DFT results

1. cleavage of the Si–O bond by H3PO4 in water for the Si(OH)2F-OSi(OH)3 cluster model of SiO2, 3 added explicit waters, c(etchant) = 1 mol/L, along the associative path: r²SCAN-D4/SMD//B3LYP-D4 (remark: this method missed its lab check) Gibbs energy of the product complex relative to the separated reactants (25 °C) 22.0 kJ/mol
2. the aqueous cleavage of the Si-Si bond of SiH2(OH)-SiH3 (a cluster model of silicon) by OH⁻, 3 further explicit waters, etchant at 1 mol/L, associative path: ωB97M-V/C-PCM//B3LYP-D4 (remark: this method missed its lab check) Gibbs energy of the product complex relative to the separated reactants (25 °C) -115.8 kJ/mol
3. the aqueous cleavage of the Si-O bond of Si(OH)3-OAl(OH)2(H2O) (a cluster model of a silicate of Al) by H3PO4, 3 further explicit waters, etchant at 1 mol/L, associative path: LC-ωPBE-D3(BJ)/SMD//B3LYP-D4 (remark: this method missed its lab check; includes the metal's uptake of water; the metal may hold too few waters; forms with a further bridge, which can be much lower, were left out) Gibbs energy of the product complex relative to the separated reactants (25 °C) -8.1 kJ/mol
4. combined attack of HF(aq) and H3O⁺(aq) that cleaves the Si–N bond in silicon nitride modeled as the cluster Si(NHSiH3)2F-NHSiH3, with 3 extra water molecules treated explicitly, 1 mol L⁻¹ preassembled etchant, via an associative pathway: PBE0-D3(BJ)/SMD//B3LYP-D4 (remark: this method missed its lab check) Gibbs energy of the product complex relative to the separated reactants (25 °C) -65.2 kJ/mol
5. the aqueous cleavage of the Si-N bond of Si(NH2)(OH)2-NHSiH3 (a cluster model of silicon nitride) by HF, 3 further explicit waters, etchant at 1 mol/L, associative path: r²SCAN-D4/SMD//B3LYP-D4 (remark: this method missed its lab check) Gibbs energy of the product complex relative to the separated reactants (25 °C) -81.5 kJ/mol
6. hydrolytic cleavage of Si(CH3)(OH)2-OSiH3 (model cluster for low-k SiOCH) at its Si–O bond with the aid of H2SO4 in aqueous medium, with 3 extra water molecules treated explicitly, 1 mol L⁻¹ preassembled etchant, via an associative pathway: PBE0-D3(BJ)/SMD//B3LYP-D4 (remark: this method missed its lab check) Gibbs energy of the product complex relative to the separated reactants (25 °C) 22.2 kJ/mol
7. cleavage of the In–Sb bond by H3PO4 in water for the InCl2(H2O)-SbH2 cluster model of InSb, explicit solvation by 3 further H2O, 1 mol dm⁻³ etchant, mechanism in which the metal first coordinates the new ligand: LC-ωPBE-D3(BJ)/SMD//B3LYP-D4 (remark: this method missed its lab check; includes the metal's uptake of water; the metal may hold too few waters) Gibbs energy of the product complex relative to the separated reactants (25 °C) 26.3 kJ/mol
8. aqueous cleavage of the Si-Si bond of Si(OSiH3)3-SiH3 (a cluster model of silicon under its native oxide) by HF, 3 added explicit waters, c(etchant) = 1 mol/L, along the associative path: ωB97M-V/C-PCM//B3LYP-D4 (remark: this method missed its lab check) Gibbs energy of the product complex relative to the separated reactants (25 °C) -94.9 kJ/mol
9. aqueous hydrolysis of the Si-N bond of Si(NHSiH3)2(OH)-NHSiH3 (Si3N4 cluster model) assisted by ethylenediamine (EDA), 3 added explicit waters, c(etchant) = 1 mol/L, along the associative path: r²SCAN-D4/SMD//B3LYP-D4 (remark: this method missed its lab check) Gibbs energy of the product complex relative to the separated reactants (25 °C) -17.1 kJ/mol
10. HF-promoted aqueous-phase hydrolysis of the Si-O linkage in the SiF3-OSi(OH)3 cluster representing SiO2, 3 added explicit waters, c(etchant) = 1 mol/L, along the associative path: LC-ωPBE-D3(BJ)/SMD//B3LYP-D4 (remark: this method missed its lab check) Gibbs energy of the product complex relative to the separated reactants (25 °C) 30.7 kJ/mol
11. aqueous silicon nitride etch step in which water breaks the Si-N bond of the model cluster Si(NHSiH3)2(OH)-NHSiH3 with the help of F⁻, 3 added explicit waters, c(etchant) = 1 mol/L, along the associative path: PBE0-D3(BJ)/SMD//B3LYP-D4 (remark: this method missed its lab check) Gibbs energy of the product complex relative to the separated reactants (25 °C) -17.2 kJ/mol
12. attack of two HF molecules in water that cleaves the Ga–O bond of Ga(OH)2(H2O)-OGa(OH)2(H2O) (a molecular model of Ga2O3), via initial addition of the incoming ligand to the metal, 1 M etchant as a preformed complex, 3 added explicit waters: LC-ωPBE-D3(BJ)/SMD//B3LYP-D4 (remark: this method missed its lab check; includes the metal's uptake of water; the metal may hold too few waters; forms with a further bridge, which can be much lower, were left out) Gibbs energy of the product complex relative to the separated reactants (25 °C) -27.9 kJ/mol